DFT results

Calculations on polar orthorhombic ZrO₂ whose cation sites are 6.25% Gd and 3.12% Ge, with 1.56% of the O sites vacant to compensate (σ = 0, Zr₂₉Gd₂GeO₆₃ SQS (one configuration), homogeneous P reversal through Pbcm, O anions traversing the metal planes) with r²SCAN+rVV10 (remark: 4f levels left out) yield a volume per cation site (at the transition state) of 33.44 Å³ and a calculated band gap (at the transition state) of 3.89 eV.
Calculations on Si-substituted Pca2₁ HfO₂, 6.25% of cation sites ((111) growth plane, +1% biaxial strain, disorder represented by a single quasi-random Hf₃₀Si₂O₆₄ supercell) with r²SCAN+rVV10 yield a volume per cation site of 33.29 Å³, a mean polar displacement of the anions from their fluorite sites of 0.206 Å and a mean in-plane stress (positive if tensile) of 2.4 GPa.